Calculated properties

Crystal; System; Theory; Remark; Initial-state In 3d core-level binding energy shift relative to the pristine crystal for an atom 2.9 Å from the defect center [eV]; Initial-state In 3d core-level shift (CLS) in binding energy vs. pristine bulk, mean over 2 atoms 4.3 Å from the defect centre [eV]; Initial-state In 3d core-level binding energy shift relative to the pristine crystal for an atom 4.9 Å from the defect center [eV]
c-indium(III) oxide; nearest-neighbor Zr_{In}–Mg_{In} pair, charge state 0, on the In site with 6 O neighbors at 2.18 Å and the In site with 6 O neighbors at 2.13–2.23 Å; r2SCAN; such values missed their lab check, which had only other elements; 0.00; -0.15; -0.17